DFT results

At the GGA-PBEsol level, RhCuAl4 (I422) (-1% uniaxial strain along [001]) shows a calculated band gap Eg of 0.0 eV.
At the LDA level, WCo2Al (Fm-3m) (spins alternating (110) planes) shows an electronic density of states near the Fermi level (within about 0.4 eV) of 1.109 states/eV per atom and a max. atomic spin moment ms of 0.456 Bohr magnetons.
At the MACE-MPA-0 (machine-learned potential) level, Ag4CuNiSn2 (Pm) (-1.2% biaxial strain in the (001) plane) shows an energy difference ΔE with respect to the unstrained lattice of 1.264 meV/atom and an average in-plane stress (tensile positive) of -0.926 GPa.
According to r²SCAN, CoNi3Si8 (P4/mmm) (+3.38% shear strain between [110] and [001]) has an electronic density of states near the Fermi level (within about 0.4 eV) of 0.154 states/eV per atom.